FrInO₂ (francium indium oxide) in I4̄2d by DFT (r2SCAN) => lowest zone-center optical phonon frequency (negative if imaginary) 57.25 cm-1, relative permittivity εr (electronic contribution, averaged over directions) 3.723, polarization-averaged long-wavelength refractive index 1.929, birefringence (ne − no) -0.039
Zn₃Te₂Se in Immm by DFT-PBEsol => lowest zone-center optical phonon frequency (negative if imaginary) -51.54 cm-1
GeSiC2 in R3m by DFT (r2SCAN) => lowest zone-center optical phonon frequency (negative if imaginary) 172.3 cm-1, average κL at room temperature 188.2 W/(m K), κL along the c axis at room temperature 138.7 W/(m K), directionally averaged lattice thermal conductivity at room temperature without isotope scattering 247.0 W/(m K)
Mg₂CdZnSe₄ (magnesium cadmium zinc selenide) in Amm2 by r2SCAN+D4 => lowest zone-center optical phonon frequency (negative if imaginary) 38.86 cm-1, relative permittivity εr (electronic contribution, averaged over directions) 5.219, polarization-averaged long-wavelength refractive index 2.285
PtS (platinum(II) sulfide) in P4₂/mmc by CHGNet 0.3.0 (machine-learned potential) => lowest zone-center optical phonon frequency (negative if imaginary) -142.2 cm-1
K₃AuC₄N₄ in R3c by DFT (r2SCAN) => lowest zone-center optical phonon frequency (negative if imaginary) 33.18 cm-1, relative permittivity εr (electronic contribution, averaged over directions) 2.562, polarization-averaged long-wavelength refractive index 1.601, birefringence (ne − no) -0.021
BaCdBO₃F in P6̄ by DFT (r2SCAN) => lowest zone-center optical phonon frequency (negative if imaginary) 81.55 cm-1, relative permittivity εr (electronic contribution, averaged over directions) 2.988, polarization-averaged long-wavelength refractive index 1.729, birefringence (ne − no) -0.059
Sn₆S₅Se in P3̄m1 by hybrid DFT (HSE06) => lowest zone-center optical phonon frequency (negative if imaginary) -71.39 cm-1
Mo₂Si₃C₅ in R3m, biaxial ε∥ = +1%, (0001) plane by DFT (r2SCAN) => lowest zone-center optical phonon frequency (negative if imaginary) 78.54 cm-1
Ag₂HgSiS₃Se in Cm by SevenNet-0 (machine-learned potential) => lowest zone-center optical phonon frequency (negative if imaginary) 23.21 cm-1
ZrNbWAl₉ intermetallic in Fmm2 by DFT-PBEsol => lowest zone-center optical phonon frequency (negative if imaginary) 111.6 cm-1
Hg₂Mg₃S₅ (mercury magnesium sulfide) in R3m by PET-OMat-S (machine-learned potential) => lowest zone-center optical phonon frequency (negative if imaginary) 22.67 cm-1
TeO₂ (tellurium dioxide) in C2/c by rVV10 => lowest zone-center optical phonon frequency (negative if imaginary) 102.1 cm-1
MnFe₂Si (manganese iron silicide) in Fm3̄m, biaxial ε∥ = +0.8%, (110) plane by hybrid DFT (HSE06) (remark: doubtful) => lowest zone-center optical phonon frequency (negative if imaginary) -42.15 cm-1
tellurobismuthite (bismuth telluride) by HSE06+D3 => lowest zone-center optical phonon frequency (negative if imaginary) 37.70 cm-1
Zn₂STe in P3m1, biaxial ε∥ = -2.4%, (112̄0) plane by DFT-PBEsol => lowest zone-center optical phonon frequency (negative if imaginary) 26.52 cm-1